Calculated properties

Y2CuAl2 (space group C2/m, no. 12); r²SCAN; real part of the dielectric constant at a wavelength of 633 nm: -4.9; imaginary part of the dielectric constant at a wavelength of 633 nm: 14
Li2FeO3 (space group C2, no. 5); r2SCAN+U; per-atom electron population of the occupied Fe(3d) states: 5.6; barycentre of the filled part of the Fe 3d band referenced to the valence band edge E_v: -5.70 eV; per-atom electron population of the occupied O(2p) states: 5.1; barycentre of the filled part of the O 2p band referenced to the valence band edge E_v: -2.73 eV